DFT results

bare Mo(110), surface Mo atom (bonded to 10 Mo, and to F and C of the adsorbate; level with the adsorbate-free surface's top heavy atom) beside intact adsorbed hexafluorobutadiene, coverage 0.89 per nm²; RPBE ΔSCF on r2SCAN+rVV10 geometries (remark: its lab check passed, but had no case like this; at best metastable, as a reacted form is lower); Mo 3d5/2 XPS peak position on a Fermi-referenced binding-energy scale calibrated with one measured line 227.81 eV; EB(Mo 3d5/2) − EB(substrate Mo 3d5/2) -0.09 eV